First-principles data

- HfN4TaTi2 [I4/mmm]: GGA-PBEsol lowest Γ-point phonon frequency excluding acoustic modes (imaginary reported as negative) 137.5 cm^-1, e-ph resistivity at 300 K (I ∥ ab) 23.83 micro-ohm cm, 300 K lattice-scattering resistivity along c 23.25 micro-ohm cm, electron-phonon coupling constant λ 1.159, electronic mean free path at T = 300 K 2.502 nm
- BrCl5Cs2Po [I4mm], +3% biaxial strain in the (100) plane, other dimensions held: r²SCAN lowest Γ-point phonon frequency excluding acoustic modes (imaginary reported as negative) 21.21 cm^-1, average electronic part of the relative permittivity 2.944, long-wavelength refractive index n∞ averaged over polarisation directions 1.716
- BeCd4S5 [I-4], at 0.5 GPa: GGA-PBEsol lowest Γ-point phonon frequency excluding acoustic modes (imaginary reported as negative) 61.93 cm^-1, average electronic part of the relative permittivity 6.209, long-wavelength refractive index n∞ averaged over polarisation directions 2.492, ne − no 0.009
- CaMnO6Si2 [R-3], -1% uniaxial strain along [11-20]: GGA-PBEsol lowest Γ-point phonon frequency excluding acoustic modes (imaginary reported as negative) 107.3 cm^-1
- AlGaInSb3 [P3m1]: PET-OMat-S (machine-learned potential) lowest Γ-point phonon frequency excluding acoustic modes (imaginary reported as negative) 31.78 cm^-1, mean phonon thermal conductivity κph at a temperature of 300 K 10.26 W/(m K), κL (⊥ c, 300 K) 10.88 W/(m K), c-axis κ_lat at 300 K 9.015 W/(m K), directionally averaged lattice thermal conductivity at 300 K without isotope scattering 10.34 W/(m K)
- LaNiIn2Si [Imm2], on the lattice of LaPdIn2Si: MACE-MPA-0 (machine-learned potential) lowest Γ-point phonon frequency excluding acoustic modes (imaginary reported as negative) -40.66 cm^-1
- As2Ga5P2Sb [R3m], +0.5% biaxial strain in the (10-10) plane: GGA-PBEsol lowest Γ-point phonon frequency excluding acoustic modes (imaginary reported as negative) 38.04 cm^-1
- B1 indium arsenide, +2% biaxial strain in the (001) plane: HISS lowest Γ-point phonon frequency excluding acoustic modes (imaginary reported as negative) 65.10 cm^-1
- β-niobium monohydride: PET-OMAD-S (machine-learned potential) lowest Γ-point phonon frequency excluding acoustic modes (imaginary reported as negative) 127.0 cm^-1
- AuPtRuV [Pmmm], +1.5% biaxial strain in the (100) plane: r²SCAN (remark: doubtful) lowest Γ-point phonon frequency excluding acoustic modes (imaginary reported as negative) 83.97 cm^-1
- γ-nickel orthosilicate, +3% biaxial strain in the (111) plane, other dimensions held: rigid-ion Morse (force field) lowest Γ-point phonon frequency excluding acoustic modes (imaginary reported as negative) 126.7 cm^-1
- Cu2GeS2Se [Imm2]: GGA-PBEsol lowest Γ-point phonon frequency excluding acoustic modes (imaginary reported as negative) 67.54 cm^-1